Calculated properties

At the DD-r²SCANH with spin-orbit coupling level, monoclinic Y₂NbReN₆ (P2₁) shows a calculated band gap Eg of 1.70 eV.